Calculated properties

dehydrated amorphous SiO$_2$ surface exposing strained silicon atoms and bearing 1.4 free OH groups per square nanometer, reacted InMe3 (split into C2H6In (on O) and CH3 (on Si)), surface concentration Γ = 0.69 nm⁻² | r2SCAN on r2SCAN+rVV10 geometries (remark: one small patch, and a learned potential made the glass; the surface is metastable, as it has a lower form; other products may be lower) | change in vacuum level on adsorption (after minus before): -0.64 eV